Simulation summary

| Formula | Case | Theory | Carbon-barium distance in the transition-state geometry, for the bond that forms [Å] | Aluminum-fluorine distance in the transition-state geometry, for the bond that forms [Å] | Al-C separation at the saddle point (bond broken in the reaction) [Å] | F–Ba separation at the saddle point (shortest of 3 bonds broken in the reaction) [Å] | F–Ba separation at the saddle point (longest of 3 bonds broken in the reaction) [Å] | Minimum possible magnitude of the TS imaginary frequency [cm-1] |
|---|---|---|---|---|---|---|---|---|
| BaF₂ (111) | ligand transfer F* + AlCl(CH3)2 → CH3* + AlFCl(CH3), which hands CH3 to a top Ba atom (originally bonded to 7 F), 1.48 nm² cell | r²SCAN+rVV10 | 3.10 | 1.68 | 2.90 | 3.03 | 5.38 | 158 |